Substitutional Fe on the Al site in wurtzite aluminum nitride (charge +1, spin 2, about C3v symmetry, nucleus: Al with 4 N at 1.89 to 1.90 Å, 4.36 Å from the atom with the most spin, mean of 3 alike) was studied in PBEsol on HSE06 geometries, where its aluminum-27 nuclear quadrupole coupling eQV_zz/h equals 1.91 MHz and its spin density integrated over the atom's Voronoi cell equals 0.000 electrons.